Calculated properties

Compound  System  Theory  Remark  Adsorbate-induced vacuum level shift relative to the adsorbate-free surface [eV]
Si(100)-(2×1), with one OH and one H on each dimer, and every OH on the same side of the row  reacted Ti(OMe)4 (turned into C4H13O5Ti (with OH from the slab, on Si)), coverage 0.85 per nm²  r²SCAN on r²SCAN+rVV10 geometries  the surface is metastable, as it has a lower form; other products may be lower  -0.30
GaN(0001) with its top Ga layer fully capped by OH and H2O in a 3:1 ratio  reacted aniline (turned into C6H8N (with H from the slab, with no bond to the surface)), adsorbed at a surface density of 0.95 × 10¹⁴ per cm²  r²SCAN on r²SCAN+rVV10 geometries  the slab has an unscreened polarization field; the surface is metastable, as it has a lower form; other products may be lower  -0.74
hydroxylated (001) surface of monoclinic HfO2 with 7.6 bridging OH groups per nm²  intact adsorbed NF3, adsorbed at a surface density of 0.95 × 10¹⁴ per cm²  r²SCAN on r²SCAN+rVV10 geometries  at best metastable, as a reacted form is lower  -0.14
am-Al2O3 with a surface OH concentration of 7.2 per nm²  adsorbed MgCp2 (with a ligand detached from its metal), adsorbed at a surface density of 0.90 × 10¹⁴ per cm²  r²SCAN on r²SCAN+rVV10 geometries  one small patch, and a learned potential made the glass; the surface is metastable, as it has a lower form; partly dissociated, with a bond stretched by over 18%; a bond of the surface opens  0.85